At the HSE06//r2SCAN+rVV10 level, the removal of one surface atom as SiH4(g) on 4H-SiC(0001), with one H on each top Si atom, after adsorbing 12.2 H per nm² (0.98 nm² surface cell) (remark: not checked against measurements; a rebuilt layer, which a real surface needn't reach; an upper bound; on the hexagonally stacked one of this polytype's two terraces) shows a minimum removal energy over the sites sampled, any ligands coming from the surface of 2.33 eV.

According to r2SCAN, PdAsS [P213] (r2SCAN structure) has an average carrier speed at the Fermi level of 3.71 ×10⁵ m/s.

According to HSE06 (partly with r2SCAN force constants) + T-matrix and Boltzmann transport, interstitial zinc in rock salt MgO (charge state +2, free-carrier scattering neglected, defect concentration 1 × 10²⁰ cm⁻³) (remark: the same calculation in r2SCAN missed its lab check on dopants that give free carriers; the defect's scattering is probably a little low) has an average defect scattering rate of 2 THz phonons from the force-constant difference alone of 660 ns⁻¹, an average defect scattering rate of 3 THz phonons from the force-constant difference alone of 620 ns⁻¹, an average defect scattering rate of 4 THz phonons from the force-constant difference alone of 560 ns⁻¹, an average defect scattering rate of 6 THz phonons from the force-constant difference alone of 350 ns⁻¹, an average defect scattering rate of 8 THz phonons from the force-constant difference alone of 210 ns⁻¹ and an average defect scattering rate of 12 THz phonons from the force-constant difference alone of 320 ns⁻¹.

At the PBEsol + non-self-consistent spin-orbit coupling on rescaled r2SCAN geometries level, a free-standing 2.98 nm thick (100) film of Ta [Im-3m] (18 atomic layers, 300 K, current along [001]) (remark: not checked against measurements) shows a width-normalised Sharvin conductance G_Sh/W of 53.1 G₀/nm, a ballistic conductance per unit cross-sectional area of 1.39 ×10¹⁵ S/m², a ballistic conductance per unit area relative to bulk of 0.747 and a ratio of electrical conductivity to that of the bulk for a common constant relaxation time of 0.633.

According to r2SCAN+rVV10, the band of the symmetric C-H stretch of CH3 bonded to N (one mode per cell) at the reacting site after the step N-H* + SiMe2(NMe2)2 → N-SiMe(NMe2)2* + CH4 on β-Si3N4(0001) with 6.0 NH2 and 6.0 NH per nm² (1.5 nm² cell) (remark: such values missed their lab check in r2SCAN+rVV10; the product may have lower forms) has a harmonic vibrational frequency of 2938 cm^-1, an anharmonic wavenumber estimated from a Morse potential of 2800 cm^-1 and a harmonic wavenumber with deuterium substituted for hydrogen of 2117 cm^-1.

At the HSE06-D3(BJ)//r2SCAN+rVV10 level, the reaction Ru(PhEt)(Et-chd·H)* + H2 → Ru(Et-chd·H)(H2)* + PhEt on Cu2O(100) with 5.6 bridging OH per nm² (a model of copper's native oxide), carrying the product of O-H* + Ru(PhEt)(Et-chd) → O-Ru(PhEt)(Et-chd·H)* (1.43 nm² supercell) (remark: not checked against measurements; a lower path may exist; from a constrained structure, not a true saddle) shows a ΔE‡ (from the adsorbed state) of 0.89 eV and a transition-state energy referenced to the reactants at infinite separation of 0.76 eV.

At the r2SCAN-D4//ωB97X-D3(BJ) level, the gas-phase dissociative ionization e⁻ + Hf(MeCp)Me(OMe) → Hf(MeCp)Me + OCH3⁺ (rearranged) + 2 e⁻ (remark: not checked against measurements) shows a 0 K thermochemical limit for the reaction of 12.66 eV.

At the HSE06 on r2SCAN geometries level, an O atom (neighbours Zn at 1.94 Å (which has 4 O), Zn at 2.14 Å (5 O), In at 2.16 Å (6 O), In at 2.17 Å (4 O); 3.04 Å from the defect) at an O vacancy (charge +1; the missing O was bonded to 4 In; nearest metals In at 1.9 Å, In at 2.1 Å, In at 2.4 Å, In at 2.9 Å and In at 3.7 Å) in amorphous InZnO_x (In/Zn = 5/1) (remark: not checked against measurements; a learned potential made the glass; it may ionize in a larger cell; this form is never the stable one in HSE06) shows a ¹⁷O Fermi contact term of -46.7 MHz, a ¹⁷O hyperfine tensor eigenvalue closest to zero of -36.2 MHz, an intermediate-magnitude principal component of the oxygen-17 hyperfine interaction of -36.4 MHz and a largest-magnitude principal value of the ¹⁷O hyperfine tensor of -67.5 MHz.

According to PBEsol, D022 Al₃Nb (TiAl3 prototype, Pearson symbol tI8) (remark: not checked against measurements) has an aa component of the squared intraband plasma frequency, (ħω_p,aa)² of 2.68 eV² and a squared Drude plasma frequency (ħω_p)² along c of 3.24 eV².

At the a collision-limit estimate on PBE0-D3(BJ) level, the gas-phase reaction Ge(CH2SiMe3)Cl3 → GeCl3 + CH2SiMe3 (remark: not checked against measurements) shows a maximum possible log10 k∞ at 200 °C, k∞ in s⁻¹ of -15.3, a maximum possible log10 k∞ at 300 °C, k∞ in s⁻¹ of -9.0 and a maximum possible log10 k∞ at 400 °C, k∞ in s⁻¹ of -4.6.

At the r2SCAN level, wurtzite GaN alloyed with Li and Zr at 12.5% and 25% of the cation sites, respectively (zero stress, one Ga₃₀Zr₁₂Li₆N₄₈ special quasirandom structure (SQS), single-domain) (remark: not checked against measurements) shows a piezoelectric coefficient e33 of 2.65 C/m2, a piezoelectric coefficient e31 of -0.47 C/m2, a piezoelectric coefficient e15 of -0.20 C/m2 and an effective piezoelectric stress coefficient e31,f of a clamped film of -2.12 C/m2.

At the detailed balance with unit sticking on RPBE//rev-vdW-DF2 level, Al(C₂H₅)₂F adsorbate on Al₃Ta(110), Al-terminated (remark: the same calculation in rev-vdW-DF2 missed its lab check on binding energies) shows a base-10 logarithm of the desorption rate constant in s⁻¹ at 200 °C of 12.1, a base-10 logarithm of the desorption rate constant in s⁻¹ at 300 °C of 13.2 and a base-10 logarithm of the desorption rate constant in s⁻¹ at 400 °C of 14.0.